## a free-standing (110) film of 6 cation layers cut from rutile (P42/mnm) TiO2, 2×1 cell, bare, doped with 2 Lu for Ti and 1 O vacancy per 38 Å² cell, dopants in the second cation layer
PBEsol on r²SCAN+rVV10 geometries results
remark: not checked against measurements
solution energy (taking up bixbyite Lu2O3 and giving off rutile TiO2): 0.616 eV per Lu
change on doping in the vacuum-level step (face near the dopants minus far face): 0.31 eV